Within DFT-r2SCAN, La2Ru3Ge (space group R-3m) is found to have an absorption of a small sphere in water (400 to 700 nm) of 13 μm²/μm³ and an absorption of a small sphere in water (700 to 1350 nm) of 3.6 μm²/μm³.
intermetallic CuAu3GaAl (space group P2_1/m) was studied in DFT-r2SCAN, where its absorption of a small sphere in water (400 to 700 nm) equals 14 μm²/μm³ and its absorption of a small sphere in water (700 to 1350 nm) equals 2.9 μm²/μm³.
Within DFT-r2SCAN, Sc3Zr2Ag (space group P4/mmm) is found to have an absorption of a small sphere in water (400 to 700 nm) of 19 μm²/μm³ and an absorption of a small sphere in water (700 to 1350 nm) of 5.6 μm²/μm³.
Within DFT-r2SCAN, intermetallic ZrPd4Zn5 (space group P4/mmm) is found to have an absorption of a small sphere in water (400 to 700 nm) of 26 μm²/μm³ and an absorption of a small sphere in water (700 to 1350 nm) of 3.7 μm²/μm³.
Within r2SCAN+rVV10, La5PS4 (space group I4/mmm) is found to have an absorption of a small sphere in water (400 to 700 nm) of 24 μm²/μm³ and an absorption of a small sphere in water (700 to 1350 nm) of 27 μm²/μm³.
Within DFT-r2SCAN, La3Ni3Ge (lanthanum nickel germanide) (space group C2/m) is found to have an absorption of a small sphere in water (400 to 700 nm) of 17 μm²/μm³ and an absorption of a small sphere in water (700 to 1350 nm) of 5.0 μm²/μm³.
intermetallic Y4AgIn (space group P4/mmm) was studied in DFT-r2SCAN, where its absorption of a small sphere in water (400 to 700 nm) equals 20 μm²/μm³ and its absorption of a small sphere in water (700 to 1350 nm) equals 6.8 μm²/μm³.
Ba2RhZn3Ge4 (barium rhodium zinc germanide) (space group P-4m2) was studied in DFT-r2SCAN, where its absorption of a small sphere in water (400 to 700 nm) equals 20 μm²/μm³ and its absorption of a small sphere in water (700 to 1350 nm) equals 6.0 μm²/μm³.